First-principles data

| Compound | Space group | Method | Nearest neighbours (Nb–O) [Å] | Nearest neighbours (Sc–O) [Å] |
|---|---|---|---|---|
| ScNb₂O₆ | P2₁/c | r2SCAN meta-GGA | 1.92 | 2.08 |